First-principles data

Calculations on dissociative electron ionisation of an isolated SiF(OH)3 molecule into SiF(OH)2⁺, neutral OH and 2 outgoing electrons with CCSD(T)//ωB97X-D3(BJ) (remark: not checked against measurements) yield a 0 K thermochemical limit for the reaction of 13.36 eV.
Calculations on the dissociative (e,2e) reaction of gas-phase TaCl5 leading to neutral TaCl4 and the Cl⁺ ion with CCSD(T)//ωB97X-D3(BJ) (remark: not checked against measurements) yield a 0 K thermochemical limit for the reaction of 16.50 eV.
Calculations on the electron-impact fragmentation of Ni(CO)3(N2) gas into the anion Ni(CO)2(N2)⁻ and the cation CO⁺ with B2GP-PLYP-D3(BJ)//ωB97X-D3(BJ) (remark: not checked against measurements; the double hybrid and the other functionals disagree; spin-contaminated) yield a 0 K thermochemical limit for the reaction of 16.02 eV.
With CCSD(T)//ωB97X-D3(BJ), we obtain for the gas-phase ion-pair process e⁻ + InH(OH) → InH⁺ + OH⁻ + e⁻ (remark: not checked against measurements) a 0 K thermochemical limit for the reaction of 8.65 eV.